## wurtzite Zn<sub>0.67</sub>Mg<sub>0.33</sub>O(0001) sandwiched between short-circuited B-terminated ZrB<sub>2</sub>(0001) electrodes, 8-cation-plane alloy film, zigzag-chain minority-cation order, AlB<sub>2</sub>-type ZrB<sub>2</sub> strained to match, abrupt contacts, single-domain state
RPBE on r2SCAN+rVV10 geometries results
remark: the same calculation in r2SCAN+rVV10 missed its lab check; carriers spilled into the film in r2SCAN+rVV10, so barriers and fields reflect a pinned band edge, not the interface; includes any change in the interface's bonding
change in the electron barrier on polarization switching (pointing away from the electrode minus toward it): -2.15 eV

## amorphous Ga-Zn-O with Ga:Zn = 5:1, Ga atom (bonded to 5 O; to 6 O without the defect; 3.30 Å from the defect) at an O vacancy (charge 0; the missing O was bonded to 3 Ga; nearest metals Ga at 1.4 Å, Ga at 1.6 Å, Ga at 2.6 Å, Ga at 3.3 Å and Ga at 3.3 Å)
HSE06 on r2SCAN geometries results
remark: such values missed their lab check; a learned potential made the glass; includes a lasting rearrangement of the glass; the sign means little, as η is near 1
quadrupole coupling C_Q of ⁷¹Ga: 22.0 MHz

## baddeleyite (ZrO<sub>2</sub>), pair made of La replacing Zr and Sc replacing Zr, charge -1, spin 1/2, about C1 symmetry, nucleus: Zr with 7 O at 2.06 to 2.23 Å, 3.11 Å from the atom with the most spin
DFT-HSE06 results
remark: this charge is never the stable one; the isotropic part lacks core polarization
axial ⁹¹Zr hyperfine coupling b (A∥ = a + 2b): 0.24 MHz

## transition state in the aqueous cleavage of the Hf-N bond of Hf(OH)3-NHHf(OH)3 (a cluster model of the oxidised surface of a nitride of Hf) by OH⁻, 3 further explicit waters, etchant at 1 mol/L, hydrolysis; at this point: Hf-N breaks
B3LYP-D4/C-PCM results
magnitude of the imaginary frequency: 94 cm-1

## V_O with added H near the a-HfO<sub>2</sub>/a-InGaZnO<sub>4</sub> interface, within non-crystalline InGaZnO<sub>4</sub>, 2.0 Å from interface no. 2
DFT-r2SCAN results
remark: one site in one model; shallow levels aren't counted; the passivant doesn't stay bonded at the defect; includes a wider rearrangement of the stack; its depth differs with its charge
stable charge across the gap of amorphous InGaZnO4: 3 e

## rutile (TiO<sub>2</sub>), Fe replacing Ti, μ<sub>tot</sub>(q = 0) = 4 μB, μ<sub>tot</sub>(q = -1) = 5 μB
DFT-r2SCAN results
remark: the carrier changes its orbital on the way; depends on the cell's size; the host also self-traps holes; such barriers missed their lab check, and real ones can be far lower
Marcus capture barrier (hole capture at charge -1): 0.05 eV

## polar orthorhombic (Pca21) HfO2 with Y on 12.5% of the cation sites and W on 6.25% of the cation sites, stress-free, one quasi-random Hf26Y4W2O64 cell, uniform polarization reversal with oxygen crossing the cation planes, through Pbcm
HSE06 on r2SCAN+rVV10 geometries results
calculated band gap (at the transition state): 3.52 eV

## amorphous InGaZnO<sub>4</sub> surface model (OH coverage = 6.9 nm⁻²), band of the Ga-O stretch of O bonded to Ga and Si (mixed with the Si-O stretch of O bonded to Ga and Si; 2 modes per cell) at the reacting site after the step O-H* + O-SiH2(NEt2)* → (O)2SiH2* + HNEt2 (earlier: SiH2(NEt2)2 binds at O-H and loses NEt2 as HNEt2), 1.2 nm² supercell
rev-vdW-DF2 results
remark: such values missed their lab check in r2SCAN+rVV10; one small patch, and a learned potential made the glass; the product may have lower forms
harmonic wavenumber (intensity-weighted mean): 520 cm-1

## the gas-phase oxidative addition IrH(CO)3 + Si2H6 → IrH(SiH3)2(CO)3
ωB97X-D3(BJ) results
Hirshfeld charge on the Ir in the first reactant: -0.10 e
Si-Si distance (reacting bond in the second reactant): 2.33 Å
Si-Si Mayer bond order (reacting bond in the second reactant): 0.95
Hirshfeld charge on the Si at the reaction site in the second reactant: 0.2 e

## V_O+NH near the interface of amorphous HfO<sub>2</sub> on amorphous Al<sub>2</sub>O<sub>3</sub>, within non-crystalline Al<sub>2</sub>O<sub>3</sub>, 0.1 Å from interface no. 1
HISS results
remark: one site in one model; shallow levels aren't counted; the passivant doesn't stay bonded at the defect; includes a wider rearrangement of the stack; a more oxidized form may be more stable; its depth differs with its charge
stable charge with the Fermi level at the VBM of amorphous HfO2: 6 e
stable charge with the Fermi level at the CBM of amorphous HfO2: -2 e

## amorphous In-Ga-Zn oxide (In:Ga:Zn = 2:1:1), O atom (of a hydroxyl; neighbours Zn at 2.00 Å (which has 4 O), In at 2.26 Å (5 O), In at 2.40 Å (5 O); H at 0.983 Å; 0.98 Å from the defect) at interstitial H (charge +1; as a hydroxyl; nearest metals Zn at 2.6 Å, In at 2.7 Å, In at 3.0 Å, In at 3.0 Å and In at 3.0 Å)
r2SCAN with a full core hole results
remark: such values missed their lab check; a learned potential made the glass; includes a lasting rearrangement of the glass
shift of the onset of the O K-edge absorption (relative to the same atom without the defect): 1.82 eV
shift of the centroid of the O K-edge absorption (relative to the same atom without the defect): 1.18 eV

## Mg,Nb-codoped polar orthorhombic HfO<sub>2</sub> (Pca2₁) with 3.12% Mg and 6.25% Nb on the cation sites, cell and ions relaxed to zero stress, single Hf<sub>29</sub>Nb<sub>2</sub>MgO<sub>64</sub> SQS cell, single-domain state, 1 along the long axis, 3 along P measured from the fluorite phase
DFT-r2SCAN results
remark: not checked against measurements
piezoelectric constant d33: -1.5 pm/V
piezoelectric constant d31: -4.8 pm/V
piezoelectric constant d32: -1.7 pm/V
piezoelectric constant d15: -3.9 pm/V
piezoelectric constant d24: 7.0 pm/V
piezoelectric constant d33,f of a clamped film (along c): -3.29 pm/V

## diamond-cubic Ge, pair made of a substitutional Ga atom and a substitutional N atom, ground-state configuration in each charge state
DFT-HSE06 results
change in formation energy at a hydrostatic volume change of -1.5% (charge -1, Fermi level at the valence band top): -158 meV
change in formation energy at a hydrostatic volume change of +1.5% (charge -1, Fermi level at the valence band top): 147 meV
change in formation energy at -2% biaxial strain in the (001) plane in the most favourable orientation (charge -1, Fermi level at the valence band top): -408 meV
change in formation energy at +2% biaxial strain in the (001) plane in the most favourable orientation (charge -1, Fermi level at the valence band top): 49 meV
change in formation energy at -1% strain under uniaxial stress along [110] in the most favourable orientation (charge -1, Fermi level at the valence band top): -148 meV
change in formation energy at +1% strain under uniaxial stress along [110] in the most favourable orientation (charge -1, Fermi level at the valence band top): 4 meV

## Ga dangling bond with N_3 back-bonding and an added F, near the Si<sub>3</sub>N<sub>4</sub>/GaN interface on the polar faces, depth 0.6 Å in the GaN, Ga-polar (0001) face against Si<sub>3</sub>N<sub>4</sub>, interface 1
DFT-HSE06 results
remark: one site in one model; the defect moves or rebonds away from this site; the site was built around H, so may be tight; a lower structure may be missing; the passivant also bonds to other atoms; not checked against measurements
binding energy (positive if bound) relative to interstitial F 4.9 Å into the GaN (Fermi level at the CBM of GaN): 3.26 eV

## gaseous InCl2(OEt), name: dichloro(ethoxo)indium
binary-encounter-Bethe (BEB) theory on G0W0 levels//ωB97X-D3(BJ) results
remark: this method missed its lab check
peak total electron-impact ionization cross section: 18.0 Å²

## clean Cu(111) surface, C atom (in C10H10La; bonded to H, 2 C and La; one of 10 alike) of reacted LaCp3 (split into C10H10La (on Cu) and C5H5 (on Cu)), θ = 1.14 nm⁻²
RPBE ΔSCF on r2SCAN+rVV10 geometries results
remark: not checked against measurements; other products may be lower; a charge-transfer final state, so the main line may lie higher
core-level C 1s binding-energy shift (relative to C bonded to H, 2 C and La in gaseous LaCp3, after adding the adsorbate-free surface's work function): -0.33 eV

## amorphous In-Ga oxide (In:Ga = 1:2), Ga atom (with a share of the trapped electrons; neighbours O at 1.83, 1.92 and 1.98 Å; nearest metal Ga at 2.47 Å; 1.69 Å from the defect) at an O vacancy (charge 0; the missing O was bonded to 2 Ga; nearest metals Ga at 1.6 Å, Ga at 1.7 Å, Ga at 2.6 Å, In at 3.3 Å and In at 3.5 Å)
DFT-r2SCAN results
remark: such values missed their lab check; a learned potential made the glass; the sign means little, as η is near 1
quadrupole coupling C_Q of ⁷¹Ga: 25.9 MHz
field-gradient asymmetry η: 0.89

## Zn and Si co-doped wurtzite AlN (16.7% and 16.7% of cation sites, respectively), film orientation (0001), +2% biaxial strain, single quasi-random Al<sub>32</sub>Zn<sub>8</sub>Si<sub>8</sub>N<sub>48</sub> supercell, lowest unconstrained path located for switching 48 formula units
DFT (LDA) results
remark: not checked against measurements
switching barrier: 88.4 meV per formula unit

## decomposition of surface-bound (CH<sub>3</sub>)<sub>3</sub>CNH<sub>2</sub> to surface-bound CH<sub>3</sub>C(CH<sub>2</sub>)(CH<sub>3</sub>)NH<sub>2</sub> and H on Mo(110) with 10.7 coadsorbed F atoms per nm², 1.12 nm² surface supercell
harmonic transition-state theory on r2SCAN+rVV10//rev-vdW-DF2 results
remark: the same calculation in rev-vdW-DF2 missed its lab check on clean surfaces' barriers; the layer rearranges into a higher form than its reference, and a lower one may exist; the layer has a lower arrangement that the search missed; may be too fast, as any rise to the separated fragments isn't counted
log10 of the forward rate constant in s⁻¹ (200 °C): 5.3
log10 of the forward rate constant in s⁻¹ (300 °C): 6.5
log10 of the forward rate constant in s⁻¹ (400 °C): 7.3

## Si-I, pair made of a substitutional Au atom and the Cr interstitial, μ<sub>tot</sub>(q = 0) = 3 μB, μ<sub>tot</sub>(q = -1) = 4 μB
DFT-r2SCAN results
remark: one charge would lose its carrier to a band; this method missed its lab check
transition level above valence band (0/-1): 0.83 eV
transition level below conduction band (0/-1): -0.06 eV

## amorphous In-Zn-O with In:Zn = 1:1, Zn atom (bonded to 4 O; 3.85 Å from the defect) at an O vacancy holding two H (charge 0; as two H on metals; the missing O was bonded to 3 In and 1 Zn; nearest metals Zn at 1.9 Å, In at 2.1 Å, In at 2.2 Å, In at 2.8 Å and In at 3.0 Å)
DFT-r2SCAN results
remark: such values missed their lab check; a learned potential made the glass; the sign means little, as η is near 1
quadrupole coupling C_Q of ⁶⁷Zn: -17.3 MHz
field-gradient asymmetry η: 0.99

## O interstitial near the amorphous ZrO<sub>2</sub>/amorphous Al<sub>2</sub>O<sub>3</sub> interface, inside the amorphous Al<sub>2</sub>O<sub>3</sub> film, 5.5 Å off interface 1, 0 state bonded to 2 aluminum and 1 oxygen, -2 state bonded to 4 aluminum
TASK results
remark: one site in one model; a metastable level in HSE06; includes a wider rearrangement of the stack; not converged with the cell's size; the same calculation in HSE06 missed its lab check
transition level above valence band of amorphous ZrO2 (0/-1): 0.61 eV

## perovskite CaTiO3 with 4 La for Ca and 4 Sc for Ti in 8 formula units, one quasi-random cell, stress-free
r2SCAN+rVV10 results
remark: not checked against measurements; the perovskite cell's tilts and polarity may come from its cation order
energy relative to 0.5 perovskite CaTiO3 + 0.5 perovskite LaScO3: 76.2 meV per formula unit

## amorphous In-Zn-O with In:Zn = 1:3, O atom (neighbours Zn at 1.88 Å (which has 4 O), Zn at 1.91 Å (3 O), Zn at 1.97 Å (4 O); 2.32 Å from the defect) at an O vacancy with one H 3.4 Å away (charge -1; as H on metal; the missing O was bonded to 4 Zn; the metals nearest to the vacant site are In at 1.8 Å, Zn at 1.9 Å, Zn at 1.9 Å, Zn at 2.7 Å and Zn at 3.1 Å)
DFT-r2SCAN results
remark: not checked against measurements; a learned potential made the glass; it may ionize in a larger cell; metals trap two of the electrons, and in HSE06 such forms are almost never as stable as charge +1; without the cell's charged background, about 0.2 eV higher per unit of positive charge; with the core hole its sign may differ
initial-state O 1s binding-energy shift (relative to its element's mean in the defect-free film): -1.23 eV
initial-state O 1s binding-energy shift (relative to the same atom without the defect): -1.43 eV

## gaseous Cu(CH3N(CH3)CH2CH(CH2)O)(dmap), dmap: 1-dimethylamino-2-propoxide
PBE0-D3(BJ)//ωB97X-D3(BJ) results
remark: a species has a lower, rearranged form
energy of the triplet relative to the singlet: 19.5 kJ/mol

## Cl-transfer step from adsorbed SiHCl<sub>3</sub> to the Rh(100) surface, SiHCl<sub>3</sub>* → SiHCl<sub>2</sub>* + Cl*
harmonic transition-state theory on optB88-vdW//rev-vdW-DF2 results
remark: the same calculation in rev-vdW-DF2 missed its lab check on barriers; it probably has a faster way to split; further bonds break past the saddle
log10 of the forward rate constant in s⁻¹ (200 °C): 10.9
log10 of the forward rate constant in s⁻¹ (300 °C): 11.1
log10 of the forward rate constant in s⁻¹ (400 °C): 11.3
log10 of the backward rate constant in s⁻¹ (300 °C, per site at unit coverages): -5.1
log10 of the reaction probability per collision from the gas (300 °C): -0.1

## excess Na atom in non-crystalline Hf<sub>41</sub>Si<sub>11</sub>N<sub>48</sub>, relaxation started from the biggest holes in the network, averaged over sites
RPBE on r2SCAN geometries results
remark: the same calculation in r2SCAN missed its lab check; a learned potential made the glass; other atoms move most in some hops; single hops understate the barrier to diffusion
barrier of the easiest single hop: 0.99 eV
solution energy at the easiest hop's saddle (against bulk Na): 1.74 eV

## excess Ir atom in non-crystalline GeS<sub>2</sub>, charge -1, Fermi level at the gap centre, ⟨lowest-energy site⟩ averaged over the simulation cells
HSE06 on r2SCAN geometries results
remark: not checked against measurements; a learned potential made the glass; the guest binds to a flaw of the glass in some cells
solution energy (against a free Ir atom): -6.83 eV

## Zn<sub>2</sub>SnO<sub>4</sub> (P<sub>4122</sub>) doped with Si on 6.25% of the Sn sites (7.7×10²⁰ cm⁻³), periodically repeated neutral dopants, lattice constants fixed at the undoped r2SCAN values, no SOC
TASK on r2SCAN geometries results
remark: not checked against measurements
shift on doping of the lowest level into which the valence band edge splits: -0.006 eV
spectral weight of the lowest level into which the valence band edge splits: 75 %
shift on doping of the second-lowest level into which the valence band edge splits: 0.090 eV
spectral weight of the second-lowest level into which the valence band edge splits: 22 %

## 4H-SiC (space group P63mc), Si on C's site next to interstitial H, on the hexagonal site of C, net spin 0 μB at charge +1 and 1 μB at charge 0, in a metastable form at charge +1
HISS + one-dimensional multiphonon theory with HSE06 coupling results
remark: one charge is never the lowest (negative U); one vibration describes it poorly; from an extrapolated curve; near or past the s-wave limit, so it only shows fast capture; such values missed their lab check badly, and real capture can be far faster
direct multiphonon capture cross-section at 300 K (electron capture at charge +1): 2.9e-13 cm²

## rocksalt (RS) AlN supercell with substitutional doping of 8.33 Si per 100 cations and 8.33 C per 100 anions, no applied stress, one SQS realization with cell contents Al<sub>44</sub>Si<sub>4</sub>C<sub>4</sub>N<sub>44</sub>
r2SCAN+rVV10 results
mean Bader charge of Al: 2.54 e
mean Bader charge of Si: 3.08 e
mean Bader charge of N: -2.54 e
mean Bader charge of C: -3.14 e

## Ga at the As site near the GaAs(110) interface with HfO<sub>2</sub> on top, 1.1 Å into the GaAs from interface 1, the upper (110) face of GaAs against HfO2, at a site bonded to 3 Ga + 1 Hf, Fermi level at the VBM of GaAs, against α-Ga and grey As
DFT-HSE06 results
remark: one site in one model; not converged with the cell's size; a hybrid's energy for a metal is a doubtful reference; not checked against measurements
formation energy (charge -1): 2.64 eV
formation energy (charge -2): 3.68 eV